At the vdW-DF2 level, Sn2Si9Ge (space group Fmm2, no. 42) (remark: doubtful: it includes the strain energy of another functional's geometry) shows a mixing energy relative to SnSi3 and Si3Ge in the Fmm2 structure of 5.379 meV atom⁻¹.